DFT results

With r2SCAN+rVV10, we obtain for Rb₂SnCl₆(331) (Fm-3m) (terminated by 2 Cl (out of RbCl₃), with RbCl (out of RbCl₃) and Sn beneath, from the bulk band edges) an ionization potential (IP) of 7.58 eV.
Calculations on the (001) surface of Na6(PO4)2·H2O (C2/c) (ending in O over Na, from the bulk band edges) with HSE yield an ionization potential (IP) of 6.51 eV.
With r2SCAN+rVV10, we obtain for the (001) surface of Ag3SbSe2S2 (C2) (ending in half a plane of Ag over Se, from the bulk band edges) an ionization potential (IP) of 5.52 eV.
Calculations on CrSnO₄(010) (P2₁/c) (O-terminated, with O and CrSn beneath, from the bulk band edges) with HSE yield an ionization potential (IP) of 7.46 eV.
Calculations on SrAg₂MnV₂O₈(001) (C2/c) (terminated by a half-occupied layer of SrO₂, with V beneath, from the bulk band edges) with HSE yield an ionization potential (IP) of 5.23 eV.
With HSE, we obtain for the (101) surface of CuInSeS (I212121) (ending in S over In, from the bulk band edges) an ionization potential (IP) of 5.90 eV.
With r2SCAN+U, we obtain for the (10-2) surface of SrCo(CO3)2 (P-1) (ending in O over O and SrCoC2O2, from the bulk band edges) an ionization potential (IP) of 5.89 eV.
With r2SCAN+rVV10, we obtain for BaSn₂O₂(OH)₂(10-1) (P2₁/m) (terminated by H (out of OH), with O (out of OH) and H beneath, from the bulk band edges) an ionization potential (IP) of 4.25 eV.